Simulation summary

| Crystal | Space group | Method | Result |
|---|---|---|---|
| SrNiO2 | Cmcm | r2SCAN | calculated density 5.36 g cm⁻³; cohesive energy of the solid 5.08 eV per atom |
| LiSi₂As₃ | #36 | GW (G0W0@r2SCAN) | calculated band gap 1.9 eV |
| BiBr₃ | #148 | the Bethe-Salpeter equation (on r2SCAN's bands) | Eb^BSE (lowest singlet exciton) 0.453 eV; E(S1) − E(T1) 299.2 meV |
| GaBiO₃ | #6 | r2SCAN | formation energy ΔEcp relative to the most competing phases 28 meV atom⁻¹ |
| PtIrAcRa | #156 | anisotropic Eliashberg theory in PBEsol | Tc (aniso. Eliashberg) 0.0 K |
| Mg3SbN | Pm-3m | r2SCAN | net magnetization 0.0 μB per atom |
| Pb₂Rh | #139 | a learned potential, which relaxed it where DFT didn't | equilibrium volume predicted by a machine-learned interatomic potential 22.29 A^3/atom; ML-potential formation energy at its own relaxed geometry 0.000 eV per atom; MLIP E_hull (MLIP-relaxed structure) 100 meV atom⁻¹ |
| Zn2PtO4 | P4122 | HSE06 with spin-orbit coupling | HSE06 spin splitting at the valence band maximum 4 meV; Rashba spin-orbit coupling parameter at the top of the valence band in HSE06 0.07 eV Å; uniaxial share of the spin texture around the valence band maximum, calculated with HSE06 100 %; HSE06 overall share of valence-band-edge spins along a single axis 100 %; ΔE_valley (VBM, HSE06) 0.000 meV |